DFT results

Formula & Symmetry & Case & Method & Remark & Result \\
\hline
SiC & P63mc & interstitial Na at the single Shockley stacking fault (3,1) on (0001), 4H polytype, Zhdanov numbers counted towards the Si face, charge +1 & r2SCAN (VASP) & not checked against measurements; uncertain by about 0.005 eV from the potential step across the fault & segregation energy (on the lowest site in or beside the fault, negative if bound, from the side of the polar fault on which the guest's energy is lower) 0.006 eV \\
cubic GaSb & F-43m, cubic & iron replacing gallium at the intrinsic stacking fault on the (111) plane, charge state 0 & r2SCAN meta-GGA & not checked against measurements & segregation energy (on the site nearest the fault plane, negative if bound) -0.042 eV; change in the fault energy per 1% of sites (estimated for a dilute random solution) -0.9 mJ/m² \\
Mo in place of one Co atom 3.0 Å below the Co/Si-terminated CoSi(100) surface & - & - & BEEF-vdW on rescaled rev-vdW-DF2 geometries & the same calculation in rev-vdW-DF2 missed its lab check on pure metals & segregation energy (from the like site 4.3 Å deep, negative if this site is favored) -0.21 eV \\
CdTe & F-43m & Cu on Cd's site at the coherent twin boundary on (111), a rotation twin, charge -1 & PBEsol on r2SCAN geometries & not checked against measurements & segregation energy (on the site nearest the fault plane, negative if bound, from the side of the polar fault on which the guest's energy is lower) 0.023 eV; segregation energy (on the lowest site near the fault, negative if bound, from the side of the polar fault on which the guest's energy is lower) 0.001 eV \\
hexagonal AlN & P6_3mc, hexagonal & substitutional Mn on the Al site at the (11-20) prismatic stacking fault, shift vector 1/2[1-101], supercell charge -1 & PBEsol on r2SCAN geometries & not checked against measurements & segregation energy (on the site nearest the fault plane, negative if bound) -0.291 eV \\
cubic Mo & Im-3m, cubic & Si_Mo at the unstable stacking fault along the 1/2[11-1] slip path on (112) & r2SCAN meta-GGA & not checked against measurements & segregation energy (on the site nearest the fault plane, negative if bound) -0.775 eV \\
Cl in place of one Si atom 0.4 Å below the Sc-terminated ScSi(010) surface & - & axes c < a < b, Cl relaxes off the site & r2SCAN+rVV10 on rescaled rev-vdW-DF2 geometries & the same calculation in rev-vdW-DF2 missed its lab check on pure metals; reference state: run without spin, though it may be magnetic & segregation energy (from the like site 5.4 Å deep, negative if this site is favored) -2.16 eV \\
Sb in place of one Ni atom 0.3 Å below the Ni/Si-terminated NiSi(111) surface & - & axes b < a < c, Sb relaxes off the site & BEEF-vdW on rescaled rev-vdW-DF2 geometries & the same calculation in rev-vdW-DF2 missed its lab check on pure metals; reference state: metastable, as a structure with a displaced host atom lies over 1 eV lower & segregation energy (from the like site 4.0 Å deep, negative if this site is favored) -3.73 eV \\
hexagonal Ru & P6_3/mmc, hexagonal & selenium on a ruthenium site at an I2-type (0001) stacking fault & r2SCAN meta-GGA & not checked against measurements; the reference site may not be converged & segregation energy (on the site nearest the fault plane, negative if bound) -0.775 eV \\
InN & P63mc & Si on In's site at the I2 stacking fault on (0001), charge +1 & r2SCAN meta-GGA & not checked against measurements & segregation energy (on the site nearest the fault plane, negative if bound, from the side of the polar fault on which the guest's energy is lower) 0.125 eV; segregation energy (on the lowest site near the fault, negative if bound, from the side of the polar fault on which the guest's energy is lower) 0.001 eV \\
cubic InAs & F-43m, cubic & boron replacing indium at the intrinsic stacking fault on the (111) plane, charge state 0 & r2SCAN (VASP) & not checked against measurements & segregation energy (on the site nearest the fault plane, negative if bound) 0.036 eV; segregation energy (on the lowest site near the fault, negative if bound) -0.015 eV \\
cubic Nb & Im-3m, cubic & Ir_Nb at the unstable stacking fault along the 1/2[1-11] slip path on (110) & r2SCAN meta-GGA & not checked against measurements & segregation energy (on the site nearest the fault plane, negative if bound) 0.323 eV; segregation energy (on the lowest site near the fault, negative if bound) 0.026 eV; change in the fault energy per 1% of sites (estimated for a dilute random solution) 21.9 mJ/m² \\
cubic RuAl & Pm-3m, cubic & substitutional Cr on the Ru sublattice at an anti-phase boundary on (110), 1/2[1-11] shift, after a sideways translation away from the ideal geometry & r2SCAN meta-GGA & not checked against measurements & segregation energy (on the site nearest the fault plane, negative if bound) 0.085 eV; segregation energy (on the lowest site near the fault, negative if bound) -0.041 eV \\
cubic Cu & Fm-3m, cubic & indium replacing copper at the intrinsic stacking fault on the (111) plane & PBEsol on r2SCAN geometries & not checked against measurements & segregation energy (on the site nearest the fault plane, negative if bound) -0.073 eV \\
cubic AlAs & F-43m, cubic & substitutional As on the Al sublattice at an anti-phase boundary on (110), after shear displacement parallel to the boundary plane, starting from the ideal structure, defect charge q = 0 & PBEsol on r2SCAN geometries & not checked against measurements; the reference site may not be converged & segregation energy (on the site nearest the fault plane, negative if bound) -0.737 eV \\
cubic ZnSe & F-43m, cubic & tellurium replacing selenium at the intrinsic stacking fault on the (111) plane, charge state 0 & r2SCAN meta-GGA & not checked against measurements & segregation energy (on the site nearest the fault plane, negative if bound) -0.005 eV; change in the fault energy per 1% of sites (estimated for a dilute random solution) 0.1 mJ/m² \\
hexagonal GaN & P6_3mc, hexagonal & tin on a gallium site at an I2-type (0001) stacking fault, charge state +1 & HSE06 on r2SCAN geometries & not checked against measurements & segregation energy (on the site nearest the fault plane, negative if bound, from the side of the polar fault on which the guest's energy is lower) 0.106 eV; segregation energy (on the lowest site near the fault, negative if bound, from the side of the polar fault on which the guest's energy is lower) -0.005 eV \\
Al & Fm-3m & Zn on Al's site at the coherent twin boundary on (111) & RPBE on rescaled r2SCAN geometries (VASP) & not checked against measurements & segregation energy (on the site nearest the fault plane, negative if bound) 0.002 eV; segregation energy (on the lowest site near the fault, negative if bound) -0.007 eV \\
Pt & Fm-3m & Nb on Pt's site at the intrinsic stacking fault on (111) & RPBE on r2SCAN geometries & not checked against measurements & segregation energy (on the site nearest the fault plane, negative if bound) -0.081 eV \\
cubic Si & Fd-3m, cubic & As solute atom at an Si lattice site, coherent TB on (111),, 0 charge state, its own carrier present, heavy-doping regime & r2SCAN (VASP) & not checked against measurements & segregation energy (on the site nearest the fault plane, negative if bound) -0.017 eV; segregation energy (on the lowest site near the fault, negative if bound) -0.026 eV \\
hexagonal CdS & P6_3mc, hexagonal & lithium on a cadmium site at an I2-type (0001) stacking fault, charge state -1 & HSE06 on r2SCAN geometries & not checked against measurements & segregation energy (on the site nearest the fault plane, negative if bound, from the side of the polar fault on which the guest's energy is lower) 0.036 eV; segregation energy (on the lowest site near the fault, negative if bound, from the side of the polar fault on which the guest's energy is lower) 0.008 eV \\
cubic Ir & Fm-3m, cubic & interstitial O atom at a coherent twin interface on the (111) plane & r2SCAN meta-GGA & not checked against measurements & segregation energy (on the lowest site in the fault, negative if bound) -0.033 eV \\
BP & F-43m & Sb on P's site at the coherent twin boundary on (111), a rotation twin, charge 0 & r2SCAN (VASP) & not checked against measurements & segregation energy (on the site nearest the fault plane, negative if bound) -0.127 eV; change in the fault energy per 1% of sites (of the P sites, estimated for a dilute random solution) -0.6 mJ/m² \\
cubic GaAs & F-43m, cubic & interstitial Na at the (110) antiphase boundary, after shear displacement parallel to the boundary plane, starting from the ideal structure, defect charge q = +1 & PBEsol on rescaled r2SCAN geometries (VASP) & not checked against measurements & segregation energy (on the lowest site in the fault, negative if bound) -0.010 eV; segregation energy (on the lowest site near the fault, negative if bound) -0.084 eV \\
Si substituting for one Al atom at a depth of 2.9 Å in Al-terminated NiAl(100) & - & - & r2SCAN+rVV10 on rescaled rev-vdW-DF2 geometries & the same calculation in rev-vdW-DF2 missed its lab check on pure metals & segregation energy (from the like site 5.7 Å deep, negative if this site is favored) 0.15 eV \\
cubic GaP & F-43m, cubic & carbon replacing phosphorus at the intrinsic stacking fault on the (111) plane, charge state -1 & HSE06 on r2SCAN geometries (VASP) & not checked against measurements; uncertain by about 0.005 eV from the potential step across the fault & segregation energy (on the site nearest the fault plane, negative if bound, from the side of the polar fault on which the guest's energy is lower) 0.044 eV; segregation energy (on the lowest site near the fault, negative if bound, from the side of the polar fault on which the guest's energy is lower) 0.004 eV \\
Ni in place of one Si atom 0.6 Å below the Ni-terminated δ-Ni2Si(100) surface & - & b < a < c setting & BEEF-vdW on rescaled rev-vdW-DF2 geometries & the same calculation in rev-vdW-DF2 missed its lab check on pure metals & segregation energy (from the like site 3.5 Å deep, negative if this site is favored) 0.22 eV \\
single Ge-for-Zr substitution 4.3 Å under the terminating Si plane of ZrSi2(021) & - & axes c < a < b & RPBE on rescaled rev-vdW-DF2 geometries & the same calculation in rev-vdW-DF2 missed its lab check on pure metals; reference state: metastable, as a structure with a displaced host atom lies lower & segregation energy (from the like site 4.6 Å deep, negative if this site is favored) 0.11 eV \\
WSi2 & I4/mmm & Sn on Si's site at the stacking fault on (110), with a shift of 1/4[1-11] & r2SCAN meta-GGA & not checked against measurements & segregation energy (on the site nearest the fault plane, negative if bound) 0.116 eV; segregation energy (on the lowest site near the fault, negative if bound) -0.012 eV \\
cubic InP & F-43m, cubic & iron replacing indium at the intrinsic stacking fault on the (111) plane, charge state 0 & HSE06 on r2SCAN geometries (VASP) & not checked against measurements & segregation energy (on the site nearest the fault plane, negative if bound) -0.006 eV; segregation energy (on the lowest site near the fault, negative if bound) -0.008 eV \\
W & Im-3m & Pb on W's site at the top of the slip by 1/2[1-11] on (110) & r2SCAN meta-GGA & not checked against measurements & segregation energy (on the site nearest the fault plane, negative if bound) -1.283 eV; change in the fault energy per 1% of sites (estimated for a dilute random solution) -55.5 mJ/m² \\
Ta & Im-3m & Bi on Ta's site at the coherent twin boundary on (112), after sliding sideways from the ideal structure & r2SCAN meta-GGA & not checked against measurements; the reference site may not be converged & segregation energy (on the site nearest the fault plane, negative if bound) -0.047 eV \\